First-principles data

Within PBEsol, PdSnSe3 in C2/m is found to have a theoretical largest eigenvalue gap in the neighborhood of the Fermi level of 0.517 eV and a theoretical highest occupied to lowest unoccupied eigenvalue gap of 0.517 eV.

In experiments on undoped BeTe (F-43m), the band gap is 2.8 eV. Within LDA, a substitutional germanium impurity at the tellurium site (Ge_Te) in B3 beryllium telluride (1 of 27 replaced) (remark: doubtful: the moment doesn't fit the electron count, so bands are partly filled on this k-mesh) is found to have a theoretical largest eigenvalue gap in the neighborhood of the Fermi level of 1.369 eV and a theoretical highest occupied to lowest unoccupied eigenvalue gap of 0.000 eV.